{"compound": "FrAgF3", "space_group": "I4/mcm", "method": "DFT-r2SCAN", "size of the spin moment per silver atom with spin-orbit interaction included [μ_B]": 0.42}
{"compound": "NiIr2O6", "space_group": "P321", "method": "r2SCAN+U", "magnetization [T]": 0.22, "spin polarization at the Fermi level [%]": 12}
{"compound": "KNaMg2P2", "space_group": "P4mm", "method": "DFT-r2SCAN", "closest Mg–P contact distance [angstrom]": 2.61, "closest K–P contact distance [angstrom]": 3.18, "closest Na–P contact distance [angstrom]": 3.28}
{"compound": "BaPrNpO6", "space_group": "P-31c", "method": "r2SCAN shifted to the HSE06 gap", "static refractive index n(0)": 1.97, "electronic dielectric constant": 3.88, "n at 589 nm": 2.03, "optical anisotropy Δn in the long-wavelength limit": 0.142, "Δn(589 nm)": 0.156, "Abbe value": 21}
{"compound": "Mn3GeBr8", "space_group": "R-3m", "method": "r2SCAN+U+rVV10", "Curie–Weiss temperature [K]": 2.0}
{"compound": "LaCu7Zn5", "space_group": "Imm2", "method": "DFT-r2SCAN", "average Bader volume per La atom [Å^3]": 20.9, "average Bader volume per Cu atom [Å^3]": 13.9, "average Bader volume per Zn atom [Å^3]": 13.6}
{"compound": "SnGeP2", "space_group": "Ima2", "method": "DFT-r2SCAN", "electron occupation of the 3p subshell per phosphorus atom": 3.6, "occupied P 3p band center relative to the Fermi level [eV]": -3.82}
{"compound": "SrCaPd5As2", "space_group": "P4/mmm", "method": "DFT-r2SCAN", "magnitude of C_Q(Ca) [MHz]": 0.774, "Ca NQR frequency ν_NQR (highest line) [MHz]": 0.166, "V_zz(As) [×10²¹ V/m²]": 15.4, "arsenic electric field gradient (EFG) asymmetry parameter": 0.00, "magnitude of C_Q(As) [MHz]": 116, "As NQR frequency ν_NQR (highest line) [MHz]": 57.9}